DFT results

- reaction CHCCCHO* + O* → CHCCCO* + OH* on the Ir(100) surface: rev-vdW-DF2 (remark: this method missed its lab check) activation energy relative to the separately adsorbed reactants 1.13 eV
- reaction ZrCp2Cl2* + Al(CH3)2* → ZrCp2Cl* + Al(CH3)2Cl* on Al-terminated D023-ZrAl3(110): r2SCAN+rVV10//rev-vdW-DF2 (remark: the same calculation in rev-vdW-DF2 missed its lab check; only an estimate, as no saddle converged) activation energy relative to the separately adsorbed reactants 0.49 eV